* Ga0.933Ir0.067As (#216), random solid solution: r2SCAN meta-GGA alloy formation energy relative to the end members 36.1 meV per atom, ΔH_mix/[x(1 − x)] 1.160 eV per shared site, D_calc 5.61 g cm⁻³, relative excess volume V^E/V_Vegard 0.2 %
* CsCl-type PdIn, (1 1 1) face, terminated by a half-occupied layer of Pd over In: r2SCAN meta-GGA specific surface energy 1.01 J/m2
* Bi3AsS6 (#11), (0 0 1) face, terminated by S over Bi and S, from the bulk band edges: HSE06 hybrid DFT ionization potential (IP) 5.72 eV
* rock-salt PbTe (Fm-3m), (111) surface, ending in half a plane of Te over Pb: r²SCAN+rVV10 outward relaxation of surface Te atoms relative to the slab center 0.02 Å
* gamma-Sr2GeSe4: r²SCAN+rVV10 with HSE06 band edges n-type doping limit (E_CBM − E_F) 0.79 eV
* CrThS3 (Pnma), (010) surface, ending in half a plane of Cr over S, from the bulk band edges: r2SCAN meta-GGA ionization potential (IP) 5.26 eV
* Ni2W(CN)8 (#140), (2 1 1) face, terminated by C over N, C and C: r2SCAN meta-GGA occupied surface-state energy referenced to the valence band top 0.20 eV, energy separation of unfilled surface states below the conduction-band bottom 0.83 eV, azimuthally averaged tensile surface stress 0.6 N/m
* CaAl4S7 (Pmn21), S on Al's site, site 4b at 0.12 0.65 0.22: r²SCAN with HSE06 band edges (remark: further charges may be stable) PL band width W(300 K) for electron capture by the 0 state 0.48 eV